| formula | case | theory | remark | result |
|---|---|---|---|---|
| substitutional Y on the Zr site in amorphous Ni50Zr50 | averaged over sites | RPBE on r2SCAN geometries | not checked against measurements; a learned potential made the glass; only 2 sites gave a value | substitution energy with bulk Y and bulk Zr as reference states 0.39 eV |
| the reaction HCOOH* → COOH* + H* on Ir(111) precovered with 2.9 PF3 per nm² | 1.03 nm² cell | optB88-vdW//rev-vdW-DF2 | the same calculation in rev-vdW-DF2 missed its lab check on clean surfaces' barriers; any barrier to entering the layer is left out | transition-state energy referenced to the vapour-phase reactant -0.16 eV |